Simulation summary

CaScMg2Au4 (space group R-3m)
functional: r2SCAN
states at Fermi level with spin-orbit coupling: 0.46 per eV per atom

Ti2RhPdGa2 (space group P-6m2)
functional: r2SCAN
energy of formation: -0.73 eV/atom

ZrNbC2 (space group P4/mmm)
functional: r2SCAN
absorption of a small sphere in water (400 to 700 nm): 11 μm²/μm³
absorption of a small sphere in water (700 to 1350 nm): 12 μm²/μm³

HgIn4Se3 (space group Pmn21)
functional: r2SCAN+rVV10
nearest neighbours (Hg–In): 2.67 Å
nearest neighbours (In–Se): 2.70 Å

CsLi2OsCl8 (space group P-1)
functional: r2SCAN+rVV10
volume: 25.4 Å³/atom

C13H11CuN3O5S (space group P1)
functional: r2SCAN+rVV10
nearest neighbours (C–H): 1.08 Å
nearest neighbours (O–N): 1.23 Å
nearest neighbours (C–O): 1.24 Å
nearest neighbours (C–N): 1.33 Å
nearest neighbours (C–C): 1.38 Å
nearest neighbours (O–S): 1.53 Å

orthorhombic cobalt monophosphide
functional: r2SCAN
electrons per atom (filled shells, Co 3d): 8.0
band centre from the Fermi level (filled shells, Co 3d): -2.77 eV
electrons per atom (filled shells, P 3p): 3.6
band centre from the Fermi level (filled shells, P 3p): -5.55 eV

Zr2AuAl2 (space group P4/mbm)
functional: r2SCAN
quadrupole coupling size (Al): 5.51 MHz
highest NQR line (Al): 1.65 MHz